First-principles data

[r2SCAN] Ca2Ni4PdAs3 (P-4m2): DOS at EF = 0.68 per eV per atom
[r2SCAN+U] V4O7F5 (P1): average electron effective mass = 11.00 m_0